DFT results

[r²SCAN+rVV10 with HSE06 band edges] YCuS₂(001) [Pnma] on top of tin diselenide (0001) [P-3m1]: valence offset (film less substrate) = 0.34 eV, conduction offset (film less substrate) = 1.72 eV
[r²SCAN+rVV10 with HSE06 band edges] Pmn21 Cu2MgSiS4(010) on P-421m BaSe3(100): valence offset (film less substrate) = 0.10 eV, conduction offset (film less substrate) = 1.35 eV
[r²SCAN+rVV10 with HSE06 band edges] copper tungsten sulfide (001) [I-42m] on top of barium peroxide (001) [I4/mmm]: valence offset (film less substrate) = -0.91 eV, conduction offset (film less substrate) = -2.46 eV
[r²SCAN+rVV10 with HSE06 band edges] thorium dioxide (111) [Fm-3m] on top of lanthanum fluorosulfide (001) [P4/nmm]: valence offset (film less substrate) = -1.03 eV, conduction offset (film less substrate) = 2.65 eV